Calculated properties

r2SCAN with HSE06 band edges gives the iron interstitial (Fe(i)) in ordered In0.25Al0.75P in P-43m (ordered alloy, chemical potentials referenced to the elemental phases) (remark: a lower state may be missing; not checked against measurements) a formation energy with Fermi level in mid gap of 1.91 eV and a most stable charge with Fermi level in mid gap of 1 e.
HSE06 gives the molybdenum interstitial (Mo(i)) in ordered Ga0.5Al0.5Sb in P-4m2 (ordered alloy, chemical potentials referenced to the elemental phases) (remark: a lower state may be missing; a hybrid suits this metal reservoir poorly; not checked against measurements) a formation energy with Fermi level in mid gap of 2.92 eV, a most stable charge with Fermi level in mid gap of 0.00 e, a formation energy with Fermi level at valence band top (charge +2) of 2.37 eV, a formation energy with Fermi level at valence band top (charge +1) of 2.42 eV and a formation energy with Fermi level at valence band top (charge 0) of 2.92 eV.
rev-vdW-DF2 with HSE06 band edges predicts that a rhenium-on-zinc substitution (ReZn) in ordered Mg0.25Zn0.75Se in P-43m (ordered alloy, chemical potentials referenced to the elemental phases) (remark: not checked against measurements) has a formation energy with Fermi level in mid gap of 4.55 eV and a most stable charge with Fermi level in mid gap of 1 e.
r2SCAN+rVV10 with HSE06 band edges gives Re on Zn's site in MgZnSe2 in P-4m2 (an ordered alloy, with the pure elements as reservoirs) (remark: not checked against measurements) a formation energy with Fermi level in mid gap of 4.75 eV and a most stable charge with Fermi level in mid gap of 1 e.
r2SCAN+rVV10 with HSE06 band edges gives Be on Ge's site in Ge4SeS3 in P-1 (an ordered alloy, on the 2i site with 3 S neighbours at a mean 2.44 Å, with the pure elements as reservoirs) (remark: a lower state may be missing; not checked against measurements) a formation energy with Fermi level in mid gap of -0.93 eV and a most stable charge with Fermi level in mid gap of 0.00 e.
r2SCAN with HSE06 band edges gives a tin-on-arsenic substitution (SnAs) in ordered In0.25Al0.75As in P-43m (ordered alloy, chemical potentials referenced to the elemental phases) (remark: not checked against measurements) a formation energy with Fermi level in mid gap of 2.22 eV and a most stable charge with Fermi level in mid gap of -1 e.
HSE06 gives the ruthenium interstitial (Ru(i)) in orthorhombic antimony triselenide in Pnma (μi = μi(pure element) for every species) (remark: a lower state may be missing; a hybrid suits this metal reservoir poorly; not checked against measurements) a formation energy with Fermi level in mid gap of 0.28 eV, a most stable charge with Fermi level in mid gap of 2 e, a formation energy with Fermi level at valence band top (charge +3) of -1.50 eV, a formation energy with Fermi level at valence band top (charge +2) of -1.16 eV and a formation energy with Fermi level at valence band top (charge -2) of 3.03 eV.
rev-vdW-DF2 with HSE06 band edges predicts that Mn on Li's site in ferroelectric LiNbO3 in R3c (with the pure elements as reservoirs) (remark: not checked against measurements) has a formation energy with Fermi level in mid gap of -0.14 eV and a most stable charge with Fermi level in mid gap of 3 e.
rev-vdW-DF2 with HSE06 band edges predicts that the silicon interstitial (Si(i)) in ordered ZnSe0.25S0.75 in P-43m (ordered alloy, chemical potentials referenced to the elemental phases) (remark: a lower state may be missing; not checked against measurements) has a formation energy with Fermi level in mid gap of 3.96 eV and a most stable charge with Fermi level in mid gap of 2 e.
HSE06 predicts that a calcium-on-aluminum substitution (CaAl) in YAG (yttrium aluminum garnet) in Ia-3d (16a site, 6-fold coordinated by O, average neighbour distance 1.92 Å, with elemental reservoirs) (remark: not checked against measurements) has a formation energy with Fermi level in mid gap of 2.30 eV, a most stable charge with Fermi level in mid gap of -1 e, a formation energy with Fermi level at valence band top (charge +1) of 3.66 eV and a formation energy with Fermi level at valence band top (charge -1) of 5.44 eV.
rev-vdW-DF2 with HSE06 band edges predicts that a platinum-on-aluminum substitution (PtAl) in ordered Ga0.875Al0.125As in F-43m (ordered alloy, chemical potentials referenced to the elemental phases) (remark: not checked against measurements) has a formation energy with Fermi level in mid gap of 2.07 eV and a most stable charge with Fermi level in mid gap of 0.00 e.
r2SCAN with HSE06 band edges predicts that the magnesium interstitial (Mg(i)) in ordered AlSb0.125As0.875 in F-43m (ordered alloy, chemical potentials referenced to the elemental phases) (remark: a lower state may be missing; not checked against measurements) has a formation energy with Fermi level in mid gap of 0.98 eV and a most stable charge with Fermi level in mid gap of 2 e.
r2SCAN with HSE06 band edges predicts that a palladium-on-aluminum substitution (PdAl) in ordered Ga0.25Al0.75P in P-43m (ordered alloy, chemical potentials referenced to the elemental phases) (remark: not checked against measurements) has a formation energy with Fermi level in mid gap of 2.83 eV and a most stable charge with Fermi level in mid gap of 0.00 e.
HSE06 gives the molybdenum interstitial (Mo(i)) in zinc-blende ZnS in F-43m (μi = μi(pure element) for every species) (remark: a lower state may be missing; a hybrid suits this metal reservoir poorly; not checked against measurements) a formation energy with Fermi level in mid gap of 4.26 eV, a most stable charge with Fermi level in mid gap of 2 e, a formation energy with Fermi level at valence band top (charge +3) of 0.08 eV, a formation energy with Fermi level at valence band top (charge +2) of 0.88 eV, a formation energy with Fermi level at valence band top (charge +1) of 2.57 eV and a formation energy with Fermi level at valence band top (charge 0) of 5.17 eV.
r2SCAN with HSE06 band edges gives K on Ga's site in luzonite Ga3AlAs4 in P-43m (an ordered alloy, in the growth that favours it most, with chemical potentials relative to the elements of -1.08 eV for K and -0.71 eV for Ga) (remark: not converged with the cell's size; not checked against measurements) a formation energy with Fermi level in mid gap of 3.50 eV.
HSE06 gives a potassium-on-cadmium substitution (KCd) in zinc-blende cadmium telluride in F-43m (μi = μi(pure element) for every species) (remark: a lower state may be missing; not checked against measurements) a formation energy with Fermi level in mid gap of 0.77 eV, a most stable charge with Fermi level in mid gap of -1 e, a formation energy with Fermi level at valence band top (charge +1) of 0.63 eV and a formation energy with Fermi level at valence band top (charge -1) of 1.55 eV.